Simulation summary

With r2SCAN+U, we obtain for mullite-type Bi2Fe4O9 a G-modulus of 45 GPa and an elastic modulus of 116 GPa.
Calculations on CuSc3O5 (copper scandium oxide) (Pbam) with r2SCAN+U yield a G-modulus of 51 GPa and an elastic modulus of 137 GPa.